Calculations on the recoil ejection of H from the surface of rearranged form of amorphous SiO2 with OH (7.065 eV H recoil perpendicular to and away from the surface, outermost site, 1 H–O surface bond, cell area 1.45 nm², 0 K, one run) with r²SCAN molecular dynamics (remark: a learned potential made the glass) yield a maximum restoring force on the H atom of 5.53 eV/Å, a height gained by the hydrogen atom at the force maximum of 0.88 Å, a zenith angle of the direction of travel as the ejected H clears the surface of 69 degrees, a lateral KE of the ejected H as it comes clear of 1.17 eV, a lattice kinetic energy as the departing H atom clears the slab of 0.10 eV and a max atomic displacement (slab atoms, at the time of H escape) of 0.20 Å.